Calculations on an amorphous La0.6Hf0.4O1.7/4H-SiC stack with r²SCAN (remark: a learned potential made the glass) yield an insulator density of 7.207 g/cm³ and an insulator's optical permittivity of 4.134.

Calculations on cubic ZrW2(111) on a rhombohedral MoS2(0001) substrate with r²SCAN+rVV10 (remark: this method failed a lab check: work of separation) yield a work of separation of 2.59 J/m².

With r²SCAN, we obtain for a RuAl/CdSe(000-1) Schottky contact an interface energy of 0.94 J/m².

Calculations on Fm-3m PtIn2(110) on F-43m CdSe(110) with r²SCAN+rVV10 (remark: this method failed a lab check: work of separation) yield a work of separation of 0.99 J/m².

With r²SCAN+rVV10, we obtain for the Ta2B(101)/Cd(0001) interface a work of separation of 2.53 J/m², a work of adhesion (at most twice the metal's surface energy) of 0.92 J/m², a contact angle of 0 degrees and a spacing of 2.10 Å.

With r²SCAN with HSE06 band edges, we obtain for amorphous Al2O3 with a Co3Sr overlayer (remark: a learned potential made the glass; doubtful) a hole barrier of 5.097 eV.

With r²SCAN+rVV10 with HSE06 band edges, we obtain for the orthorhombic LaYO3(001)/cubic HoNiSb(110) interface (remark: 4f levels left out) a valence offset (film less substrate) of -3.97 eV and a conduction offset (film less substrate) of 1.97 eV.

Calculations on a PtCoO2/ZnSe(001) Schottky contact with r²SCAN with HSE06 band edges (remark: this method failed its lab check) yield an electron barrier of 1.75 eV and a hole barrier of 0.54 eV.

Calculations on amorphous SiO2/predominantly crystalline HfO2 with an oxide layer of 75% gallium and 25% lanthanum with r²SCAN with HSE06's opening (remark: a learned potential made the glass) yield a theoretical slab gap of 4.977 eV.

Calculations on the tetragonal InGaP2(100) [zincblende (110)]/tetragonal Li2CN2(101) interface with r²SCAN+rVV10 with HSE06 band edges yield a valence offset (film less substrate) of 1.20 eV and a conduction offset (film less substrate) of -1.94 eV.

Calculations on cubic ScSe(100) on a cubic Ca(100) substrate with r²SCAN+rVV10 yield a work of separation of 1.17 J/m², a shortest distance across of 2.85 Å and a contact potential of 0.10 eV.

Calculations on amorphous Y0.7Zr0.3O1.65 on Si with r²SCAN with hybrid band edges (remark: a learned potential made the glass; this method failed its lab check) yield an electron barrier of 1.788 eV and a hole barrier of 3.127 eV.